Simulation summary

We ran ωB97M-V/SMD//B3LYP-D4 on the aqueous oxidation of the Si-Si bond of SiH(OH)-SiH2 in the ring SiH(OH)(SiH2)5 (a cluster model of amorphous silicon) by HO2⁻ (stepwise oxidation mechanism, 3 additional explicit waters, etchant concentration 1 mol/L) (remark: this method missed its lab check) and found that its largest free energy barrier at 25 °C measured from the reactants or any preceding minimum is 31.0 kJ mol⁻¹, its log10 k (Eyring, per bond, k in s⁻¹, 25 °C, 1 M etchant) is 7.4 and its Eyring log(k_2/M⁻¹ s⁻¹) per bond at 25 °C and infinite dilution is 9.4. When Zn on the Sn site in rutile tin(IV) oxide (charge +1, spin 3/2, about Cs symmetry, nucleus: Sn with 6 O at 2.03 to 2.07 Å, 4.71 Å from the atom with the most spin, mean of 2 alike) is calculated with DD-PBE0 on HSE06 geometries (remark: a lower, rearranged state exists; the isotropic part lacks core polarization), the ¹¹⁹Sn isotropic hyperfine parameter is 7.31 MHz and the anisotropic ¹¹⁹Sn hyperfine coupling constant b (A∥ = a + 2b) is 0.11 MHz. When a C atom (in C12H30N4W; bonded to 3 H and C; 4.7 Å above the adsorbate-free surface's top heavy atom; one of 3 alike) of reacted W(NtBu)2(NMe2)2 (turned into C12H31N4OW (with OH from the slab, on Hf and O)) on hydroxylated monoclinic HfO2(-111), with 2.3 terminal OH and 2.3 bridging OH per nm² (coverage 0.57 per nm²) is calculated with r²SCAN ΔSCF on r²SCAN+rVV10 geometries (remark: not checked against measurements; other products may be lower), the core-level C 1s binding-energy shift (relative to C bonded to 3 H and C in gaseous W(NtBu)2(NMe2)2) is 0.21 eV, the initial-state part of the C 1s shift (relative to C bonded to 3 H and C in gaseous W(NtBu)2(NMe2)2) is 0.96 eV and the final-state (screening) part of the C 1s shift (relative to C bonded to 3 H and C in gaseous W(NtBu)2(NMe2)2) is -0.75 eV. We ran HSE on Ta on the Zr site adjacent to Y on the Zr site in monoclinic zirconium(IV) oxide (most stable geometry for each charge state) (remark: its two charges lie on unlike sites or axes; not checked against measurements) and found that its (0/-) level relative to the valence band maximum is 4.79 eV, its ∂(ε(0/-1) − E_VBM)/∂P is 8 meV/GPa and its pressure coefficient of the (0/-1) transition level relative to the conduction band, as depth below the CBM is -12 meV/GPa.